Task: estimate the r2SCAN+rVV10 result for a freestanding (001)-oriented HfO2 thin film 6 cation layers thick, cut from the ferroelectric orthorhombic Pca2_1 phase (P ∥ c, 1×2 cell, 1 O²⁻ moved (P− face → P+ face) per 52 Å²) (remark: not checked against measurements).
Answer: polar displacement at the film center normalized to the bulk value (along the bulk polar direction) 110 %, in-plane polar displacement of cations relative to anions at the film centre (magnitude) 0.018 angstrom and cation off-centering with respect to the anion sublattice in the middle of the film, toward the positive face 0.315 angstrom

Q: What does r2SCAN+rVV10 give for a freestanding (101)-oriented ZrO2 thin film 8 cation layers thick, cut from the ferroelectric orthorhombic Pca2_1 phase (polar c axis, 2 O replaced with F (2 F per O) on each face of a 37 Å² surface cell) (remark: not checked against measurements; it may have no barrier to the lower form; only metastable)?
A: The polar displacement at the film center normalized to the bulk value (along the bulk polar direction) is 60 %, the in-plane polar displacement of cations relative to anions at the film centre (magnitude) is 0.162 angstrom and the cation off-centering with respect to the anion sublattice in the middle of the film, toward the positive face is 0.085 angstrom.

Q: What does r2SCAN+rVV10 give for a free-standing (111) film of 2 cation layers cut from polar orthorhombic (Pca21) Hf0.5Zr0.5O2 (polar axis c, Hf and Zr in alternate planes, 1×2 cell, with 1 × (O²⁻ added on the positive face and O²⁻ taken off on the negative face) per 91 Å² cell) (remark: not checked against measurements; it may have no barrier to the lower form; only metastable)?
A: The polar displacement at the film center normalized to the bulk value (along the bulk polar direction) is 95 %, the in-plane polar displacement of cations relative to anions at the film centre (magnitude) is 0.228 angstrom and the cation off-centering with respect to the anion sublattice in the middle of the film, toward the positive face is 0.152 angstrom.